When SrMg2Li6 (Immm) is calculated with DFT-PBEsol, the electronic DOS in a window of about ±0.2 eV centered on the Fermi energy is 0.620 states/eV per atom.
When A15 V3Sn (Pm-3n, No. 223) is calculated with DFT (r2SCAN), the electronic DOS in a window of about ±0.2 eV centered on the Fermi energy is 1.426 states/eV per atom.